Calculated properties

Task: estimate the DFT-r2SCAN result for O interstitial in amorphous InGaZnO4 (cooling rate 270 K/ps) (at a site where it rests at charge 0 as a peroxide ion, with O bonded to Zn at 2.01 Å, Zn at 2.05 Å, In at 2.34 Å, and O bonded to Zn at 2.06 Å, Ga at 2.14 Å) (remark: a learned potential made the glass; not checked against measurements, and a related check on crystals missed; the RPA puts such levels lower in energy; one site in one model; includes a lasting rearrangement of the glass).
Answer: trap depth Ec − Et (0/2−) 0.83 eV

Q: What does r2SCAN+rVV10 give for an O atom (bonded to O, and to Ga of the surface) of intact adsorbed O3 on clean In0.5Ga0.5As(110) surface (adsorbed at an areal density of 0.69/nm²) (remark: the alloy is an ordered stand-in; at best metastable, as a reacted form is lower)?
A: The O–O bond length is 1.43 Å, the O–Ga bond length to the surface is 1.91 Å and the perpendicular height above the outermost heavy atom of the adsorbate-free substrate is 0.8 Å.